Calculated properties

When the As_Ge–O_i center in diamond-cubic Ge in Fd-3m (at the measured lattice, charge +1, atom: Ge with 1 O at 1.78 Å, 2 Ge at 2.43 to 2.44 Å and 1 As at 2.46 Å, 1.8 Å from the defect) is calculated with r2SCAN ΔSCF (remark: such values missed their lab check; one k-point can split like atoms by about 0.3 eV; it made Ge-O's shifts about four times too small), the ΔE_B(Ge 2p) relative to the perfect crystal is 0.80 eV.